CdCu (space group #221), biaxially strained by +1% in the (001) plane by DFT (PBEsol) → density of states N(E) averaged over approximately E_F ± 0.2 eV 0.257 states/eV per atom, avg. Fermi velocity v_F 14.01 10⁵ m/s, average in-plane normal stress (+ tensile, − compressive) 0.686 GPa
Pt3Ru5 (space group #25) by DFT (PBE) → density of states N(E) averaged over approximately E_F ± 0.2 eV 1.197 states/eV per atom, modulus of rigidity (Hill average) 117.1 GPa, VRH Young's modulus 309.1 GPa
AgCu5Sn2 (space group Pmm2), +1.6% biaxial strain in the (001) plane, other dimensions held by DFT (PBEsol) → density of states N(E) averaged over approximately E_F ± 0.2 eV 0.249 states/eV per atom, average in-plane normal stress (+ tensile, − compressive) 3.964 GPa
Co2RhTa (space group #123), biaxially strained by -0.75% in the (100) plane by DFT (PBEsol) → density of states N(E) averaged over approximately E_F ± 0.2 eV 0.851 states/eV per atom, avg. Fermi velocity v_F 3.061 10⁵ m/s, elastic strain energy 1.987 meV per atom, average in-plane normal stress (+ tensile, − compressive) -3.251 GPa